Calculated properties

formula & space group & system & theory & remark & result & expt. \\
\hline
Cs2LiMnCl6 & Fm-3m & - & r²SCAN & - & average volume per atom 25.9 Å^3/atom & - \\
SrCa3MgIn3 & R3m & R3m ordering, 25% unlike pairs & PBEsol & - & formation energy -0.40 eV per atom & - \\
demicheleite-(Cl) (BiSCl) & Pnma & - & r2SCAN+D3(BJ) & - & average electron effective mass 0.67 m₀ & - \\
LuAlH4F2 & I4/mmm & - & HSE06 & - & average electron effective mass 0.70 m₀ & - \\
La6Bi3PS2 & C2/m & - & PET-MAD-S 1.6 (machine-learned potential) & without LO-TO splitting & highest Γ-point phonon frequency 220 1/cm & - \\
MgScIr4 & F-43m & - & PBEsol & - & formation energy -0.45 eV per atom & - \\
cubic Laves phase NpNi2 & - & - & rVV10 & - & net magnetic moment μ 1.30 μB per atom & saturation moment per atom 0.4 μB \\
CsMoTeO6 & P312 & - & MACE-MPA-0 (machine-learned potential) & - & isotropic shear modulus μ (Hill approximation) 18.27 GPa; aggregate Young's modulus Y (VRH) 48.78 GPa; C11 122.9 GPa; C12 74.73 GPa; C13 13.25 GPa; C33 57.24 GPa & - \\
Rb2PdPtO4 & Amm2 & - & OFR2 & - & electronic DOS in a window of about ±0.2 eV centered on the Fermi energy 0.770 states/eV per atom & - \\
inverse Heusler Ti2FeGa & F-43m & - & PET-OMat-S (machine-learned potential) & - & isotropic shear modulus μ (Hill approximation) 36.93 GPa; aggregate Young's modulus Y (VRH) 101.6 GPa; C11 155.9 GPa; C12 125.5 GPa; C44 65.90 GPa; Voigt-Reuss-Hill Poisson ratio ν_VRH 0.375 & - \\
MnCo15 & Pm-3m & - & vdW-DF2 & - & net magnetic moment μ 1.81 μB per atom & - \\
V6O & P-31m & - & PBEsol+DMFT & - & theoretical band-gap energy 0.00 eV & - \\